Simulation summary

When the Wᵢ defect in ScAl₇N₈ (Cm, No. 8) (an ordered alloy) is calculated with DFT-r2SCAN, the Bader charge of the W atom in charge state -1 is 0.06 e and the Bader charge of the W atom in charge state -2 is -0.37 e.

When the Wᵢ defect in normal spinel magnesium aluminate is calculated with DFT-r2SCAN, the Bader charge of the W atom in charge state +4 is 2.35 e, the Bader charge of the W atom in charge state +3 is 1.89 e, the Bader charge of the W atom in charge state +2 is 1.29 e, the Bader charge of the W atom in charge state +1 is 0.48 e, the Bader charge of the W atom in charge state 0 is -0.13 e and the Bader charge of the W atom in charge state -1 is -0.80 e.